[rev-vdW-DF2] monoclinic Sc4InYN6 in C2/m, No. 12 (remark: doubtful: it includes the strain energy of another functional's geometry): E_f = -1.68 eV/atom
[SOGGA] tetragonal SrPtGe3 in I4mm, No. 107: E_f = -0.69 eV/atom
[GGA-PBEsol] tetragonal In2Ga2AlN5 in I-4m2, No. 119: E_f = -0.47 eV/atom
[TPSS] orthorhombic NbTaMo4 in Cmm2, No. 35 (remark: doubtful: it includes the strain energy of another functional's geometry): E_f = -0.07 eV/atom
[HSE] trigonal In3GaSb2As2 in P3m1, No. 156 (remark: doubtful: it includes the strain energy of another functional's geometry): E_f = -0.24 eV/atom
[r2SCAN+rVV10] Ca2CdTeO6 in Fm-3m (remark: doubtful: it includes the strain energy of another functional's geometry): E_f = -2.07 eV/atom
[r²SCAN] MoPtSe4 in P-6m2 (remark: doubtful: it includes the strain energy of another functional's geometry): E_f = -0.31 eV/atom
[PET-OMat-S (machine-learned potential)] In2GaN2As in P3m1: E_f = 0.02 eV/atom